Simulation summary

| formula | case | method | remark | result |
|---|---|---|---|---|
| SiCl4/Si-terminated NbSi2(10-12) with an Br precoverage of 6.5 nm⁻² | 1.53 nm² cell | rev-vdW-DF2 | the surface itself rearranges | Bader charge on the adsorbate (net) -0.01 e; work function change upon adsorption, ΔΦ -0.06 eV; ω_max of the adsorbate (harmonic) 595 cm^-1 |
| adsorbed SiH2Cl on the silicon-terminated (111) surface of NiSi2 already bearing 1.7 PF3 per square nanometer | 1.15 nm² cell | rev-vdW-DF2 | an adsorbed state may be short-lived | Bader charge on the adsorbate (net) -0.07 e; work function change upon adsorption, ΔΦ 0.21 eV; ω_max of the adsorbate (harmonic) 2137 cm^-1 |
| Ru(EtCp)2 adsorbed on Ru(10-15) precovered with 5.9 CO per nm² | 1.69 nm² cell | rev-vdW-DF2 | an adsorbate's ring lies on the surface, and has nearly left its metal | Bader charge on the adsorbate (net) 0.20 e; work function change upon adsorption, ΔΦ -1.48 eV; ω_max of the adsorbate (harmonic) 3173 cm^-1 |
| SiH3SiH2 surface species on the mixed Co–Si termination of CoSi(100) with cyclopentadienyl (Cp) preadsorbed at an areal density of 1.9 nm⁻² | 1.56 nm² cell | rev-vdW-DF2 | - | Bader charge on the adsorbate (net) -0.02 e; work function change upon adsorption, ΔΦ 0.09 eV; ω_max of the adsorbate (harmonic) 2075 cm^-1 |
| ScI3 on Al/Sc-terminated Al3Sc(111) with 10.3 preadsorbed Sc atoms per nm² | 1.16 nm² cell | rev-vdW-DF2 | an adsorbed state may be short-lived; it may split as it lands | Bader charge on the adsorbate (net) -1.00 e; work function change upon adsorption, ΔΦ 0.42 eV; ω_max of the adsorbate (harmonic) 196 cm^-1 |
| H2O2 on hydroxyl-covered β-Ga2O3(010), terminal OH density 5.8 nm⁻², bridging OH density 5.8 nm⁻² | coverage 0.73 per nm², intact | r²SCAN+rVV10 | - | Bader charge on the adsorbate (net, positive for electron loss) -0.02 e; ΔE_vac on adsorption 0.13 eV |
| Rh(Me-amd)(CO)2 adsorbed on Rh(111) precovered with 5.7 NH per nm² | 1.57 nm² cell, Me-amd: N,N'-dimethylacetamidinate | rev-vdW-DF2 | - | Bader charge on the adsorbate (net) -0.38 e; work function change upon adsorption, ΔΦ -0.25 eV; ω_max of the adsorbate (harmonic) 3051 cm^-1 |
| Hf(NH2)(HF)F2 adsorbate on the Hf/N-terminated HfN(100) facet | - | rev-vdW-DF2 | some starts fell apart, so it may be short-lived | Bader charge on the adsorbate (net) -0.51 e; work function shift on adsorption at 1 adsorbate per 1.03 nm² 0.02 eV; ω_max of the adsorbate (harmonic) 3409 cm^-1 |
| SiH2(NEt2)2 adsorbed on bare InP(110) | coverage 0.51 per nm², intact | r²SCAN+rVV10 | - | Bader charge on the adsorbate (net, positive for electron loss) 0.05 e; ΔE_vac on adsorption -0.76 eV |
| CH3CCCHCCHCH adsorbed on Co/Si-terminated CoSi2(110) | - | rev-vdW-DF2 | - | Bader charge on the adsorbate (net) -2.25 e; work function shift on adsorption at 1 adsorbate per 1.21 nm² -0.78 eV; ω_max of the adsorbate (harmonic) 3046 cm^-1 |
| Rh(CH2CHCH2)(CO)2 on Al/Rh-terminated RhAl(110) with 15.8 preadsorbed Rh atoms per nm² | 1.01 nm² cell | rev-vdW-DF2 | it may split as it lands | Bader charge on the adsorbate (net) -0.27 e; work function change upon adsorption, ΔΦ -0.31 eV; ω_max of the adsorbate (harmonic) 3114 cm^-1 |
| CH3 adsorbed on Si-terminated IrSi(011) (axes b < a < c) precovered with 4.4 PF3 per nm² | 1.57 nm² cell | rev-vdW-DF2 | - | Bader charge on the adsorbate (net) -0.59 e; work function change upon adsorption, ΔΦ -0.03 eV; ω_max of the adsorbate (harmonic) 3085 cm^-1 |
| SiHI2 on Ru/Si-terminated RuSi(110) (CsCl type) with 12.3 F/nm² precoverage | 0.97 nm² cell | rev-vdW-DF2 | the surface itself rearranges; the layer rearranges into a lower form than its reference; the layer has a lower arrangement that the search missed; may include a further rebuilding of the surface | Bader charge on the adsorbate (net) 0.42 e; work function change upon adsorption, ΔΦ -1.00 eV; ω_max of the adsorbate (harmonic) 1530 cm^-1 |
| HCHO adsorbed on Mo(110) precovered with 2.3 acac per nm² | 1.75 nm² cell, acac: acetylacetonate | rev-vdW-DF2 | the layer has a lower arrangement that the search missed | Bader charge on the adsorbate (net) -1.00 e; work function change upon adsorption, ΔΦ -0.11 eV; ω_max of the adsorbate (harmonic) 2969 cm^-1 |
| H2_ad on the Si termination of tetragonal WSi2(112) already bearing Cl adatoms at an areal density of 9.6 nm⁻² | 1.24 nm² cell | rev-vdW-DF2 | a stray imaginary mode, so a lower structure may lie near; the surface itself rearranges; the layer rearranges into a lower form than its reference; the search may have missed a lower arrangement of the layer; may include a further rebuilding of the surface | Bader charge on the adsorbate (net) 0.00 e; work function change upon adsorption, ΔΦ 0.00 eV; ω_max of the adsorbate (harmonic) 4297 cm^-1 |
| SiH2I2 on Si-terminated C54 TiSi2(111) with a preadsorbed chlorine density of 10.3 × 10¹⁴ atoms/cm² | 1.36 nm² cell | rev-vdW-DF2 | the surface itself rearranges; the layer rearranges into a lower form than its reference; the layer has a lower arrangement that the search missed; may include a further rebuilding of the surface | Bader charge on the adsorbate (net) 0.03 e; work function change upon adsorption, ΔΦ 0.03 eV; ω_max of the adsorbate (harmonic) 2197 cm^-1 |